| Formula | Symmetry | Theory | Result |
|---|---|---|---|
| trigonal OsFeRbO6 | P312 | r²SCAN+U | electrons per atom (filled shells, O 2p) 4.8; band centre from the valence band top (filled shells, O 2p) -2.81 eV |
| monoclinic In5Ru2Hf4 | P2/m | DFT (r2SCAN) | electrons per atom (filled shells, Hf 5d) 3.0; band centre from the Fermi level (filled shells, Hf 5d) -2.36 eV; electrons per atom (filled shells, Ru 4d) 7.3; band centre from the Fermi level (filled shells, Ru 4d) -2.63 eV; electrons per atom (filled shells, In 5s) 1.1; band centre from the Fermi level (filled shells, In 5s) -5.85 eV |
| rhombohedral Al2Zn4Ag | R-3m | DFT (r2SCAN) | electrons per atom (filled shells, Ag 4d) 9.9; band centre from the Fermi level (filled shells, Ag 4d) -5.36 eV; electrons per atom (filled shells, Zn 3d) 10; band centre from the Fermi level (filled shells, Zn 3d) -7.79 eV; electrons per atom (filled shells, Al 3p) 2.5; band centre from the Fermi level (filled shells, Al 3p) -4.23 eV |
| NaLiPbSe2 | C2/m | r²SCAN+rVV10 | electrons per atom (filled shells, Pb 6s) 1.9; band centre from the valence band top (filled shells, Pb 6s) -7.12 eV; electrons per atom (filled shells, Pb 6p) 1.7; electrons per atom (filled shells, Se 4p) 5.0; band centre from the valence band top (filled shells, Se 4p) -1.65 eV |
| rhombohedral Ga7Cu2Ca3 | R-3m | DFT (r2SCAN) | electrons per atom (filled shells, Cu 3d) 9.7; band centre from the Fermi level (filled shells, Cu 3d) -3.46 eV; electrons per atom (filled shells, Ga 4s) 1.2; band centre from the Fermi level (filled shells, Ga 4s) -6.37 eV; electrons per atom (filled shells, Ga 4p) 2.5; band centre from the Fermi level (filled shells, Ga 4p) -3.20 eV |
| orthorhombic VAlO3 | Pnma | r²SCAN+U | electrons per atom (filled shells, Al 3p) 0.7; band centre from the valence band top (filled shells, Al 3p) -5.77 eV; electrons per atom (filled shells, V 3d) 3.1; band centre from the valence band top (filled shells, V 3d) -2.09 eV; electrons per atom (filled shells, O 2p) 5.1; band centre from the valence band top (filled shells, O 2p) -4.33 eV |
| tetragonal Mg2ScLa5 | I4/mmm | DFT (r2SCAN) | electrons per atom (filled shells, La 5d) 2.6; band centre from the Fermi level (filled shells, La 5d) -1.02 eV; electrons per atom (filled shells, La 4f) 0.1; band centre from the Fermi level (filled shells, La 4f) -0.60 eV; electrons per atom (filled shells, Sc 3d) 1.6; band centre from the Fermi level (filled shells, Sc 3d) -0.75 eV |
| trigonal InYBaBr6 | P-31c | r²SCAN+rVV10 | electrons per atom (filled shells, Br 4p) 5.5; band centre from the valence band top (filled shells, Br 4p) -2.38 eV |
| tetragonal GaPd4Sr2As3 | P-4m2 | DFT (r2SCAN) | electrons per atom (filled shells, As 4s) 1.7; band centre from the Fermi level (filled shells, As 4s) -11.41 eV; electrons per atom (filled shells, As 4p) 3.8; band centre from the Fermi level (filled shells, As 4p) -3.55 eV |
| rhombohedral Bi2AgRb5 | R-3m | r²SCAN+rVV10 | electrons per atom (filled shells, Bi 6p) 4.6; band centre from the valence band top (filled shells, Bi 6p) -0.66 eV |
| cubic Al4NbHf | F-43m | DFT (r2SCAN) | electrons per atom (filled shells, Hf 5d) 3.2; band centre from the Fermi level (filled shells, Hf 5d) -2.44 eV; electrons per atom (filled shells, Nb 4d) 4.5; band centre from the Fermi level (filled shells, Nb 4d) -2.13 eV; electrons per atom (filled shells, Al 3p) 2.3; band centre from the Fermi level (filled shells, Al 3p) -4.44 eV |
| rhombohedral U4K3O12 | R-3m | r²SCAN+U | electrons per atom (filled shells, K 3p) 6.0; band centre from the valence band top (filled shells, K 3p) -12.62 eV; electrons per atom (filled shells, U 6d) 1.6; band centre from the valence band top (filled shells, U 6d) -3.77 eV; electrons per atom (filled shells, U 5f) 2.5; band centre from the valence band top (filled shells, U 5f) -1.84 eV |